1. FeCo3Ni2 [Amm2]: PBEsol energy of formation 0.01 eV/atom